Simulation summary

tetragonal SbB3N4 in P-4m2, no. 115
functional: GFN1-xTB (tight binding)
bulk modulus: 281 GPa

monoclinic La2HfZrN2O4 in C2, no. 5
functional: DFT (r2SCAN)
relative permittivity ε_r (electronic contribution, averaged over directions): 5.907
polarization-averaged long-wavelength refractive index: 2.430

triclinic scandium lanthanum bismuth oxide Sc4La3BiO12 in P1, no. 1, +1% biaxial strain in the (001) plane
functional: DFT (r2SCAN)
remark: without LO-TO splitting
maximum zone-center phonon frequency (no LO-TO splitting): 684 1/cm

triclinic C2FNO in P-1, no. 2
functional: rVV10
shear modulus (VRH average): 3.19 GPa
E_Hill: 8.43 GPa
Poisson's ratio (Hill): 0.321

orthorhombic intermetallic VRh in Cmmm, no. 65
functional: GAM
remark: without LO-TO splitting
maximum zone-center phonon frequency (no LO-TO splitting): 294 1/cm

tetragonal intermetallic Nb6WZn in I4/mmm, no. 139
functional: hybrid DFT (HSE06)
calculated energy band gap: 0.00 eV

monoclinic Cd2Hg3STe4 in Cm, no. 8, -0.8% uniaxial strain along [010]
functional: PET-MAD-S 1.6+D3(BJ) (machine-learned potential)
remark: without LO-TO splitting
maximum zone-center phonon frequency (no LO-TO splitting): 254 1/cm

orthorhombic intermetallic V5Zn in Cmmm, no. 65
functional: PET-OMAD-S (machine-learned potential)
atomic volume: 13.0 Å3/atom

cubic tantalum niobium cobalt germanide Ta3NbCo4Ge4 in P-43m, no. 215, +0.5% uniaxial strain along [110]
functional: hybrid DFT (HSE06)
remark: without LO-TO splitting
maximum zone-center phonon frequency (no LO-TO splitting): 324 1/cm

orthorhombic intermetallic SrCaRh2Zn in Imm2, no. 44
functional: DFT-LDA
mean density of states in a window of roughly ±0.2 eV centred on E_F: 0.581 states/eV per atom

monoclinic cadmium aluminum oxide CdAl4O7 in C2/c, no. 15
functional: DFT (r2SCAN)
E_f: -2.95 eV/atom

monoclinic bismuth gallium oxide BiGaO3 in Cm, no. 8
functional: r2SCAN+D4
atomic volume: 12.8 Å3/atom